DFT results

Nb₅Ga₃Al₁₈ (Cmmm) was studied in DFT-r2SCAN, where its mass per unit volume equals 4.69 g/cm³, its decomposition energy ΔEd (compound minus competing phases) equals 38 meV atom⁻¹, its cohesive energy equals 4.38 eV/atom and its electronic DOS g(EF) equals 0.19 per eV per atom.
The hydrogen interstitial in AlSbSi₂As₈Te₆ (R3) was studied in the study of a defect (r2SCAN+rVV10, against HSE06's band edges), where its defect formation energy for a midgap Fermi level, minimized over the allowed atomic chemical potentials equals 1.53 eV.
Within DFT-r2SCAN, TiV₂O₄ (Fd3̄m) is found to have a mass per unit volume of 4.67 g/cm³ and a cohesive energy of 6.40 eV/atom.
Within DFT-r2SCAN, TaNb₄S₄ (Cm) (spin polarization neglected) is found to have a formation enthalpy of -0.97 eV/atom.
Within DFT-r2SCAN, a neutral scandium-site vacancy in Sc₂Se₂S (C2/m) (scandium-rich environment) is found to have a formation enthalpy of 7.48 eV.
Within DFT-r2SCAN, the (102) surface of CuAl3 (P4/mmm) is found to have a surface formation energy of 0.97 J/m^2.
Within DFT-r2SCAN, the (110) facet of monazite-type lanthanum arsenate (P2₁/c) is found to have a surface formation energy of 0.56 J/m^2.
KNaLa₂Ag(BO₃)₃ (Ima2) was studied in DFT-r2SCAN, where its mass per unit volume equals 4.63 g/cm³, its decomposition energy ΔEd (compound minus competing phases) equals 27 meV atom⁻¹ and its cohesive energy equals 6.04 eV/atom.
Within RPBE, the (201̄) facet of Fe₃Sn₄ (C2/m) is found to have a DFT-RPBE adsorption energy E_ads of O of 0.33 eV, a CO adsorption energy using the revised PBE functional of Hammer, Hansen and Nørskov of -1.00 eV and an O adsorption energy minus CO adsorption energy (RPBE) of 1.33 eV.
AlC8 (P6/mmm) was studied in DFT-r2SCAN, where its total magnetic moment per atom equals 0.00 μB/atom.
Ba₂U₂O₇ (Fd3̄m) was studied in DFT-r2SCAN, where its total magnetic moment per atom equals 0.00 μB/atom.
Within DFT-r2SCAN, K5Ti3ON5 (Ima2) is found to have a formation enthalpy of -1.19 eV/atom.
CaCuGa₆ (P4/mmm) was studied in r2SCAN+rVV10, where its mass per unit volume equals 6.01 g/cm³, its decomposition energy ΔEd (compound minus competing phases) equals -9 meV atom⁻¹, its cohesive energy equals 3.38 eV/atom and its electronic DOS g(EF) equals 0.21 per eV per atom.
The (10-11) surface of LuAlO3 (P63/mmc) was studied in DFT-r2SCAN, where its surface formation energy equals 1.36 J/m^2.
Pb₂O₃ (lead sesquioxide) (R3̄) was studied in DFT-r2SCAN, where its bulk modulus K equals 35 GPa.
The (001) facet of Ca₂NiAu (Pmma) was studied in RPBE, where its CO adsorption energy using the revised PBE functional of Hammer, Hansen and Nørskov equals -1.50 eV.
antiperovskite Co₃ZnN was studied in DFT-r2SCAN, where its modulus of rigidity equals 110 GPa and its tensile modulus equals 282 GPa.
Within rev-vdW-DF2, SbO2(NO3) (P21/c) is found to have an atomic volume of 13.6 A^3/atom.
The (131) facet of Ta₅N₆ (C2/m) was studied in DFT-r2SCAN, where its work function equals 3.03 eV.
AgNiVO₄ (P4₁22) was studied in r2SCAN+rVV10, where its bulk modulus K equals 158 GPa.
Within DFT-r2SCAN, the (211) facet of VW (Fd3̄m) is found to have a work function of 4.12 eV.
Within DFT-r2SCAN, TiNi₅Te₂ (I4/mmm) is found to have a modulus of rigidity of 30 GPa and a tensile modulus of 70 GPa.
Within DFT-r2SCAN, Tl₂Ga₂SeS₃ (C2/c) is found to have an atomic volume of 26.1 A^3/atom.
CoPt2 (P63mc) was studied in DFT-r2SCAN, where its total magnetic moment per atom equals 0.00 μB/atom.